crystal & system & theory & remark & result \\
\hline
non-crystalline In–Ga–Zn oxide with [In]:[Ga]:[Zn] = 3:1:1 & In atom (bonded to 6 O; 3.57 Å from the defect) at an O vacancy holding one H (charge +1; as H on metal; the missing O was bonded to 1 In and 2 Ga; nearest metals Ga at 1.9 Å, Ga at 2.2 Å, In at 2.8 Å, In at 3.4 Å and In at 3.5 Å) & LAK on r2SCAN geometries & such values missed their lab check, which had only other elements; a learned potential made the glass & indium-115 quadrupolar coupling C_Q 180 MHz \\
amorphous In-Ga oxide (In:Ga = 3:1) & In atom (bonded to 6 O; 2.91 Å from the defect) at interstitial H (charge -1; as a hydroxyl; nearest metals Ga at 2.3 Å, In at 2.7 Å, In at 2.8 Å, In at 2.9 Å and In at 3.1 Å) & r2SCAN meta-GGA & such values missed their lab check, which had only other elements; a learned potential made the glass; metals trap two of the electrons, and in HSE06 such forms are almost never as stable as charge +1; includes a lasting rearrangement of the glass & indium-115 quadrupolar coupling C_Q 176 MHz; EFG asymmetry parameter η 0.18 \\
amorphous In-Zn oxide (In:Zn = 5:1) & In atom (with a share of the trapped electrons; neighbours O at 2.19, 2.21, 2.22, 2.49 and 2.55 Å; nearest metal In at 2.81 Å; 3.54 Å from the defect) at interstitial H (charge -1; as a hydroxyl; nearest metals Zn at 2.4 Å, In at 2.6 Å, In at 2.9 Å, In at 3.0 Å and In at 3.0 Å) & HSE06 on r2SCAN geometries & such values missed their lab check, which had only other elements; a learned potential made the glass; the structure isn't a minimum in HSE06; it may ionize in a larger cell; metals trap two of the electrons, and in HSE06 such forms are almost never as stable as charge +1; includes a lasting rearrangement of the glass & indium-115 quadrupolar coupling C_Q -308 MHz; EFG asymmetry parameter η 0.45 \\
non-crystalline In–Ga–Zn oxide with [In]:[Ga]:[Zn] = 1:1:2 & In atom (bonded to 5 O; to 6 O without the defect; 3.34 Å from the defect) at an O vacancy holding two H (charge 0; as two H on metals; the missing O was bonded to 1 In, 1 Ga and 2 Zn; nearest metals In at 2.1 Å, Zn at 2.1 Å, Zn at 2.1 Å, Ga at 2.5 Å and Zn at 3.4 Å) & r2SCAN meta-GGA & such values missed their lab check, which had only other elements; a learned potential made the glass & indium-115 quadrupolar coupling C_Q -301 MHz; EFG asymmetry parameter η 0.80 \\
a-InZnO (In:Zn = 1:1) & In atom (bonded to 6 O at 2.09 to 2.31 Å), pristine, quenched model 7 & LAK on r2SCAN geometries & such values missed their lab check, which had only other elements; a learned potential made the glass & indium-115 quadrupolar coupling C_Q 134 MHz \\
amorphous In-Ga-Zn oxide (In:Ga:Zn = 2:1:1) & In atom (bonded to 5 O; to 6 O without the defect; 2.41 Å from the defect) at an O vacancy holding one H (charge +1; as H on metal; the missing O was bonded to 3 In and 1 Zn; nearest metals In at 2.0 Å, Zn at 2.0 Å, In at 2.3 Å, In at 2.4 Å and Ga at 3.2 Å) & HSE06 on r2SCAN geometries & such values missed their lab check, which had only other elements; a learned potential made the glass & indium-115 quadrupolar coupling C_Q -104 MHz \\
a-InGaO (In:Ga = 1:2) & In atom (bonded to 6 O at 2.05 to 2.40 Å), pristine, quenched model 8 & r2SCAN with semicore states & such values missed their lab check, which had only other elements; a learned potential made the glass & indium-115 quadrupolar coupling C_Q -308 MHz \\
a-InZnO (In:Zn = 2:1) & In atom (neighbours O at 2.11, 2.11, 2.18, 2.19 and 2.32 Å; H at 1.97 Å; nearest metal In at 3.22 Å; 1.97 Å from the defect) at an O vacancy holding one H (charge -1; as H on metal; the missing O was bonded to 3 In; nearest metals In at 1.7 Å, In at 2.3 Å, In at 2.5 Å, In at 3.0 Å and In at 3.0 Å) & LAK on r2SCAN geometries & such values missed their lab check, which had only other elements; a learned potential made the glass; the structure isn't a minimum in HSE06; it may ionize in a larger cell; metals trap two of the electrons, and in HSE06 such forms are almost never as stable as charge +1 & indium-115 quadrupolar coupling C_Q 264 MHz; EFG asymmetry parameter η 0.15 \\
In$_{2}$O$_{3}$ (amorphous) & In atom (with a share of the trapped electrons; neighbours O at 2.18, 2.25, 2.25 and 2.26 Å; nearest metal In at 3.08 Å; 1.91 Å from the defect) at an O vacancy with one H 3.8 Å away (charge -1; as H on metal; the missing O was bonded to 3 In; the metals nearest to the vacant site are In at 1.8 Å, In at 1.9 Å, In at 2.2 Å, In at 3.5 Å and In at 3.5 Å) & HSE06 on r2SCAN geometries & such values missed their lab check, which had only other elements; a learned potential made the glass; it may ionize in a larger cell; metals trap two of the electrons, and in HSE06 such forms are almost never as stable as charge +1; the sign means little, as η is near 1 & indium-115 quadrupolar coupling C_Q 223 MHz; EFG asymmetry parameter η 0.91 \\
amorphous In-Ga oxide (In:Ga = 2:1) & In atom (bonded to 7 O; to 6 O without the defect; 3.96 Å from the defect) at an O vacancy (charge 0; the missing O was bonded to 2 In and 2 Ga; nearest metals In at 1.8 Å, Ga at 1.8 Å, In at 2.1 Å, Ga at 2.3 Å and Ga at 3.7 Å) & LAK on r2SCAN geometries & such values missed their lab check, which had only other elements; a learned potential made the glass & indium-115 quadrupolar coupling C_Q -174 MHz \\
non-crystalline In–Ga–Zn oxide with [In]:[Ga]:[Zn] = 4:1:1 & In atom (bonded to 5 O at 2.06 to 2.28 Å), pristine, quenched model 7 & LAK on r2SCAN geometries & such values missed their lab check, which had only other elements; a learned potential made the glass & indium-115 quadrupolar coupling C_Q -78 MHz \\
non-crystalline In–Ga–Zn oxide with [In]:[Ga]:[Zn] = 2:1:2 & In atom (bonded to 6 O; 3.95 Å from the defect) at an O vacancy holding one H (charge +1; as H on metal; the missing O was bonded to 1 In and 3 Zn; nearest metals Zn at 1.9 Å, Zn at 2.3 Å, Zn at 2.5 Å, In at 2.8 Å and Zn at 3.8 Å) & HSE06 on r2SCAN geometries & such values missed their lab check, which had only other elements; a learned potential made the glass & indium-115 quadrupolar coupling C_Q 133 MHz \\
non-crystalline In–Ga–Zn oxide with [In]:[Ga]:[Zn] = 1:4:1 & In atom (with a share of the trapped electrons; neighbours O at 2.23, 2.33, 2.41 and 2.53 Å; nearest metal Ga at 3.05 Å; 3.9 Å from the defect) at interstitial H (charge -1; as a hydroxyl; nearest metals Ga at 2.3 Å, Ga at 2.5 Å, Ga at 2.5 Å, Ga at 2.6 Å and Ga at 2.7 Å) & LAK on r2SCAN geometries & such values missed their lab check, which had only other elements; a learned potential made the glass; it may ionize in a larger cell; metals trap two of the electrons, and in HSE06 such forms are almost never as stable as charge +1 & indium-115 quadrupolar coupling C_Q -239 MHz; EFG asymmetry parameter η 0.28 \\
non-crystalline In–Ga–Zn oxide with [In]:[Ga]:[Zn] = 2:3:1 & In atom (bonded to 5 O at 2.04 to 2.32 Å), pristine, quenched model 4 & LAK on r2SCAN geometries & such values missed their lab check, which had only other elements; a learned potential made the glass & indium-115 quadrupolar coupling C_Q -53 MHz \\
non-crystalline In–Ga–Zn oxide with [In]:[Ga]:[Zn] = 5:1:3 & In atom (bonded to 6 O; 3.59 Å from the defect) at an O vacancy with one H 3.8 Å away (charge -1; as H on metal; the missing O was bonded to 1 Ga and 2 Zn; the metals nearest to the vacant site are In at 1.6 Å, In at 1.8 Å, Zn at 1.9 Å, Zn at 3.5 Å and In at 3.6 Å) & r2SCAN meta-GGA & such values missed their lab check, which had only other elements; a learned potential made the glass; it may ionize in a larger cell; metals trap two of the electrons, and in HSE06 such forms are almost never as stable as charge +1 & indium-115 quadrupolar coupling C_Q -225 MHz; EFG asymmetry parameter η 0.57 \\
amorphous InGaZnO$_{4}$ generated with a cooling rate of 3 K/ps & In atom (bonded to 5 O at 2.08 to 2.23 Å), pristine, quenched model 6 & r2SCAN with semicore states & such values missed their lab check, which had only other elements; a learned potential made the glass & indium-115 quadrupolar coupling C_Q -277 MHz \\
amorphous In-Zn oxide (In:Zn = 1:5) & In atom (bonded to 5 O; 2.73 Å from the defect) at interstitial H (charge +1; as a hydroxyl; nearest metals Zn at 2.4 Å, Zn at 2.5 Å, Zn at 2.5 Å, Zn at 2.6 Å and In at 2.7 Å) & LAK on r2SCAN geometries & such values missed their lab check, which had only other elements; a learned potential made the glass & indium-115 quadrupolar coupling C_Q 113 MHz \\
amorphous In-Zn oxide (In:Zn = 1:3) & In atom (bonded to 4 O; 2.50 Å from the defect) at interstitial H (charge -1; as H on metal; nearest metals Zn at 1.7 Å, In at 1.9 Å, Zn at 2.2 Å, In at 2.5 Å and Zn at 2.9 Å) & r2SCAN meta-GGA & such values missed their lab check, which had only other elements; a learned potential made the glass; usually not the lowest form at this charge & indium-115 quadrupolar coupling C_Q 276 MHz; EFG asymmetry parameter η 0.81 \\
non-crystalline In–Ga–Zn oxide with [In]:[Ga]:[Zn] = 3:2:1 & In atom (bonded to 6 O at 2.07 to 2.43 Å), pristine, quenched model 8 & r2SCAN with semicore states & such values missed their lab check, which had only other elements; a learned potential made the glass & indium-115 quadrupolar coupling C_Q 209 MHz \\
non-crystalline In–Ga–Zn oxide with [In]:[Ga]:[Zn] = 5:1:6 & In atom (bonded to 5 O; 3.09 Å from the defect) at interstitial H (charge +1; as a hydroxyl; nearest metals Ga at 2.4 Å, In at 2.6 Å, Zn at 2.9 Å, In at 3.1 Å and In at 3.2 Å) & LAK on r2SCAN geometries & such values missed their lab check, which had only other elements; a learned potential made the glass & indium-115 quadrupolar coupling C_Q 212 MHz \\
a-InGaO (In:Ga = 1:1) & In atom (neighbours O at 2.09, 2.12, 2.19 and 2.21 Å; H at 1.86 Å; nearest metal In at 3.33 Å; 1.86 Å from the defect) at an O vacancy holding one H (charge -1; as H on metal; the missing O was bonded to 4 In; nearest metals In at 2.0 Å, In at 2.1 Å, In at 2.3 Å, In at 2.4 Å and In at 3.8 Å) & r2SCAN meta-GGA & such values missed their lab check, which had only other elements; a learned potential made the glass; it may ionize in a larger cell; metals trap two of the electrons, and in HSE06 such forms are almost never as stable as charge +1 & indium-115 quadrupolar coupling C_Q 183 MHz; EFG asymmetry parameter η 0.38 \\
a-InGaO (In:Ga = 1:5) & In atom (bonded to 5 O at 2.08 to 2.26 Å), pristine, quenched model 3 & r2SCAN with semicore states & such values missed their lab check, which had only other elements; a learned potential made the glass & indium-115 quadrupolar coupling C_Q -276 MHz \\
amorphous In-Ga-Zn oxide (In:Ga:Zn = 2:1:3) & In atom (bonded to 6 O; 3.88 Å from the defect) at an O vacancy with two H 3.6 and 3.9 Å away (charge +2; as one H on metal and a hydroxyl; the missing O was bonded to 1 In and 3 Zn; the metals nearest to the vacant site are Zn at 1.7 Å, Zn at 2.2 Å, Zn at 2.2 Å, In at 2.5 Å and Zn at 3.0 Å) & HSE06 on r2SCAN geometries & such values missed their lab check, which had only other elements; a learned potential made the glass & indium-115 quadrupolar coupling C_Q 310 MHz \\
amorphous In-Ga-Zn oxide (In:Ga:Zn = 4:2:3) & In atom (bonded to 6 O; 3.61 Å from the defect) at an O vacancy holding one H (charge -1; as H on metal; the missing O was bonded to 2 In and 1 Ga; nearest metals In at 1.8 Å, In at 1.8 Å, Ga at 2.1 Å, In at 3.1 Å and Ga at 3.2 Å) & r2SCAN meta-GGA & such values missed their lab check, which had only other elements; a learned potential made the glass; it may ionize in a larger cell; metals trap two of the electrons, and in HSE06 such forms are almost never as stable as charge +1 & indium-115 quadrupolar coupling C_Q 224 MHz; EFG asymmetry parameter η 0.22 \\